Computed values

| Compound | Space group | Case | Functional | Remark | First plasmon energy E_p (best-conducting or mean polarisation) [eV] |
|---|---|---|---|---|---|
| Hg2Na | P6/mmm | - | r2SCAN, for the best-conducting or the mean polarisation | - | 2.49 |
| Pt5Zr2Sc2Li2 | I4/mmm | - | r2SCAN, for the best-conducting or the mean polarisation | above a zero of ε1 at 2.24 eV that is too damped to count | 12.22 |
| Tl2Te2Br | Immm | - | r2SCAN+rVV10, for the best-conducting or the mean polarisation | - | 2.63 |
| Na2SbBr4 | I4/mmm | wavelength: 633, thickness: 10 | PBE, for the best-conducting or the mean polarisation | - | 2.31 |
| PdRhSi | P-62m | wavelength: 633, thickness: 10 | PBEsol, for the best-conducting or the mean polarisation | - | 17.53 |
| ZnAl | P63/mmc | - | r2SCAN, for the best-conducting or the mean polarisation | above a zero of ε1 at 1.06 eV that is too damped to count | 15.39 |
| Zr2KTe3 | P-6m2 | - | r2SCAN+rVV10, for the best-conducting or the mean polarisation | - | 15.32 |
| PtCaSr3 | Pm-3m | - | r2SCAN, for the best-conducting or the mean polarisation | above a zero of ε1 at 0.73 eV that is too damped to count | 5.48 |
| Pd3SrB2 | P6/mmm | wavelength: 532, thickness: 10 | PBEsol, for the best-conducting or the mean polarisation | - | 12.02 |
| HgMg3Sr | P4/nmm | wavelength: 300, thickness: 10 | PBEsol, for the best-conducting or the mean polarisation | - | 9.88 |
| Ni2TiLi | Fm-3m | wavelength: 295, thickness: 10 | r2SCAN, for the best-conducting or the mean polarisation | above a zero of ε1 at 1.50 eV that is too damped to count | 9.66 |
| Lu2Te | R-3m | - | r2SCAN+rVV10, for the best-conducting or the mean polarisation | - | 13.22 |
| BiPtSr | P-6m2 | - | r2SCAN+rVV10, for the best-conducting or the mean polarisation | - | 11.19 |
| PtNaSi | Pnma | - | r2SCAN+rVV10, for the best-conducting or the mean polarisation | - | 17.55 |
| Pt2Bi3 | P63/mmc | - | r2SCAN+rVV10, for the best-conducting or the mean polarisation | - | 15.67 |
| Ni2CaSi2 | I4/mmm | - | r2SCAN, for the best-conducting or the mean polarisation | - | 16.70 |